Simulation summary

- Cr2PRu (I-42m): GGA-PBE crystal density 8.01 g/cm^3, E_compound − E_competing phases 81 meV/atom, cohesive energy per atom 4.91 eV atom⁻¹, D(E_F) 1.04 per eV per atom
- BeRu3Si2 (I4/mmm): r²SCAN crystal density 8.67 g/cm^3, E_compound − E_competing phases -2 meV/atom, cohesive energy per atom 5.94 eV atom⁻¹, D(E_F) 0.51 per eV per atom
- strontium mononitride (C2/m): r²SCAN crystal density 3.95 g/cm^3, E_compound − E_competing phases -29 meV/atom, cohesive energy per atom 3.97 eV atom⁻¹
- NbSb5U3 (P6_3/mcm): r2SCAN+rVV10 crystal density 10.35 g/cm^3, cohesive energy per atom 4.88 eV atom⁻¹, D(E_F) 0.69 per eV per atom
- europium thiosilicate (P2_1): r2SCAN+rVV10 crystal density 4.71 g/cm^3, E_compound − E_competing phases -39 meV/atom, cohesive energy per atom 4.93 eV atom⁻¹; vs lab value: Eu2SiS4 (monoclinic, P21/m): density = 4.563 g/cm³ (100 K, calculated from X-ray cell)
- BaO6PbTc2 (Pmc2_1): r²SCAN crystal density 8.18 g/cm^3, cohesive energy per atom 5.39 eV atom⁻¹
- O6ReV (P1): r2SCAN+rVV10 crystal density 5.81 g/cm^3, cohesive energy per atom 5.76 eV atom⁻¹
- Cl6Cs2HgPd (Fm-3m): r²SCAN crystal density 4.69 g/cm^3, E_compound − E_competing phases 40 meV/atom, cohesive energy per atom 2.75 eV atom⁻¹, D(E_F) 0.09 per eV per atom
- MnP (P213), no spin: GGA-PBE crystal density 6.29 g/cm^3, cohesive energy per atom 4.21 eV atom⁻¹; vs lab value: MnP (Pnma): density = 5.776 g/cm³ (X-ray)
- ordered Hf0.5Zr0.5O2 (P2_1): r²SCAN crystal density 7.91 g/cm^3, E_compound − E_competing phases -5 meV/atom, cohesive energy per atom 7.67 eV atom⁻¹
- potassium aurate (Pmmm): r²SCAN crystal density 7.01 g/cm^3, E_compound − E_competing phases -115 meV/atom, cohesive energy per atom 3.40 eV atom⁻¹; vs lab value: density = 7.06 g/cm³ (X-ray powder diffraction)
- potassium hexachloromanganate(IV) (Fm-3m): r²SCAN crystal density 2.52 g/cm^3, cohesive energy per atom 3.13 eV atom⁻¹; vs lab value: density = 2.56 g/cm³ (K2PtCl6 type, powder, X-ray density)